{"formula": "Sc4SeS3", "sg": "Cmmm", "xc": "M11-L", "density of states within about 0.2 eV of the Fermi energy [states/eV per atom]": 0.589}
{"formula": "tetragonal Mn3NbFe2", "sg": "P4/mmm", "xc": "HISS", "density of states within about 0.2 eV of the Fermi energy [states/eV per atom]": 0.370, "spin polarization near the Fermi level [%]": -14.28, "highest spin moment of any atom [μB]": 4.307}
{"formula": "tetragonal Fe4AlSi3", "sg": "P4/mmm", "case": "-2.4% (100) biaxial strain, out-of-plane dimension fixed", "xc": "DFT-PBEsol", "density of states within about 0.2 eV of the Fermi energy [states/eV per atom]": 0.412, "strain energy [meV/atom]": 24.92, "avg. in-plane stress (+ = tension) [GPa]": -16.88}
{"formula": "tetragonal Fe5Sn", "sg": "P4/mmm", "xc": "AM05", "density of states within about 0.2 eV of the Fermi energy [states/eV per atom]": 0.768, "spin polarization near the Fermi level [%]": -36.84, "highest spin moment of any atom [μB]": 2.628}
{"formula": "Cr3Si-type triniobium aluminide", "case": "under 3 GPa pressure", "xc": "WC", "density of states within about 0.2 eV of the Fermi energy [states/eV per atom]": 1.511}
{"formula": "MoRu4Ge3", "sg": "I4/mmm", "xc": "DFT-PBEsol", "density of states within about 0.2 eV of the Fermi energy [states/eV per atom]": 0.823, "highest spin moment of any atom [μB]": 0.790}
{"formula": "rhombohedral ZrNbO4", "sg": "R-3m", "xc": "DFT (LDA)", "density of states within about 0.2 eV of the Fermi energy [states/eV per atom]": 1.032}
{"formula": "tetragonal ZrNiZnSi2", "sg": "I-4m2", "xc": "AM05", "density of states within about 0.2 eV of the Fermi energy [states/eV per atom]": 0.259}
{"formula": "orthorhombic Rh2Sn3Pb", "sg": "Fmm2", "xc": "HSE12", "density of states within about 0.2 eV of the Fermi energy [states/eV per atom]": 0.290}
{"formula": "Hf5Se4", "sg": "I4/m", "xc": "LDA (VWN)", "density of states within about 0.2 eV of the Fermi energy [states/eV per atom]": 0.481}
{"formula": "Y2ZrC3", "sg": "P-3m1", "case": "on the lattice of Y2ZrN3", "xc": "hybrid DFT (HSE06)", "density of states within about 0.2 eV of the Fermi energy [states/eV per atom]": 0.401}
{"formula": "rhombohedral CaCrBr6", "sg": "R-3", "xc": "hybrid DFT (HSE06)", "remark": "doubtful: the run may have ended in a false, metastable or unconverged electronic or spin state", "density of states within about 0.2 eV of the Fermi energy [states/eV per atom]": 0.424, "spin polarization near the Fermi level [%]": 99.37, "stiffness matrix element C44 [GPa]": -0.35}
{"formula": "monoclinic Sn2HfS4Se2", "sg": "C2/m", "case": "in the Sn2PtS4Se2 lattice", "xc": "rVV10", "density of states within about 0.2 eV of the Fermi energy [states/eV per atom]": 0.138}
{"formula": "1T-palladium diselenide", "xc": "DFT (r2SCAN)", "density of states within about 0.2 eV of the Fermi energy [states/eV per atom]": 0.390, "average band velocity magnitude at EF [10⁵ m/s]": 5.818}
{"formula": "monoclinic CuAlSe2 (copper aluminum diselenide)", "sg": "Cm", "case": "in the CuAlS2 lattice", "xc": "DFT-PBEsol", "density of states within about 0.2 eV of the Fermi energy [states/eV per atom]": 0.086}
{"formula": "orthorhombic Pu (plutonium)", "sg": "Fddd", "case": "+2.4% (010) biaxial strain", "xc": "TASK", "density of states within about 0.2 eV of the Fermi energy [states/eV per atom]": 1.983, "average band velocity magnitude at EF [10⁵ m/s]": 2.587}
{"formula": "orthorhombic Zr2Ti2Ag", "sg": "Cmmm", "xc": "r²SCAN+SOC", "density of states within about 0.2 eV of the Fermi energy [states/eV per atom]": 1.078}
{"formula": "tetragonal CoAu5", "sg": "P4/mmm", "xc": "r²SCAN+rVV10", "density of states within about 0.2 eV of the Fermi energy [states/eV per atom]": 0.347, "spin polarization near the Fermi level [%]": -30.40, "highest spin moment of any atom [μB]": 2.117}
{"formula": "orthorhombic SrCuO2", "case": "uniaxial strain ε = +1% along [010]", "xc": "r²SCAN+rVV10", "density of states within about 0.2 eV of the Fermi energy [states/eV per atom]": 0.364, "spin polarization near the Fermi level [%]": -65.45, "highest spin moment of any atom [μB]": 0.564, "strain energy [meV/atom]": 0.543, "uniaxial stress σ (positive in tension) [GPa]": 1.322}
{"formula": "Ge2S3Te", "case": "sheet, +0.8% biaxial strain in its plane", "xc": "DFT-PBEsol", "density of states within about 0.2 eV of the Fermi energy [states/eV per atom]": 0.260, "mean normal membrane stress (tension positive) [N/m]": 0.820}
{"formula": "trigonal Al4NP2Sb", "sg": "P3m1", "case": "in the Ga4NP2Sb lattice", "xc": "mBEEF", "density of states within about 0.2 eV of the Fermi energy [states/eV per atom]": 0.072}
{"formula": "orthorhombic Nb3B4", "sg": "Immm", "xc": "vdW-DF-cx", "density of states within about 0.2 eV of the Fermi energy [states/eV per atom]": 0.296}
{"formula": "monoclinic Ag7Zn3", "sg": "C2/m", "case": "-2% (001) biaxial strain", "xc": "hybrid DFT (HSE06)", "density of states within about 0.2 eV of the Fermi energy [states/eV per atom]": 0.228, "strain energy [meV/atom]": 4.748, "avg. in-plane stress (+ = tension) [GPa]": -2.209}
{"formula": "monoclinic AsSb5", "sg": "Cm", "case": "-2.4% (001) biaxial strain", "xc": "MS-B86bl", "density of states within about 0.2 eV of the Fermi energy [states/eV per atom]": 0.132}